r2SCAN meta-GGA gives CoPd2Pt2 in I4/mmm a magnetic moment of 0.67 Bohr magnetons per atom.
HSE06 hybrid DFT gives ordered Cu2Mg0.125Cd0.875SiS4 in Cm, monoclinic a magnetic moment of 0.00 Bohr magnetons per atom.
r2SCAN meta-GGA gives Sc2MnNi3 in P63/mmc a magnetic moment of 0.59 Bohr magnetons per atom.
r2SCAN meta-GGA gives Ti13Co8Al9 in R3m, rhombohedral (remark: the magnetic order is undecided) a magnetic moment of 0.06 Bohr magnetons per atom.
r2SCAN meta-GGA gives PrTh4N5 in I4/m, tetragonal (remark: 4f moments left out) a magnetic moment of 0.00 Bohr magnetons per atom.
r2SCAN meta-GGA predicts that Ga4SnO7 in Pmn21, orthorhombic has a magnetic moment of 0.00 Bohr magnetons per atom.
HSE06+D3 predicts that ordered Ga0.5Al0.5Sb0.5As0.5 in R3m, rhombohedral has a magnetic moment of 0.00 Bohr magnetons per atom.
HSE06 hybrid DFT predicts that Na2ZnPtO4 in P2/m, monoclinic has a magnetic moment of 0.00 Bohr magnetons per atom.